r2SCAN with semicore states predicts that an O atom (bonded to 2 Ga and 2 Zn at 1.88 to 2.01 Å) in a-InGaZnO₄ (cooling rate 3 K/ps) (pristine, quenched model 8) (remark: such values missed their lab check; a learned potential made the glass) has a C_Q(¹⁷O) of 2.85 MHz.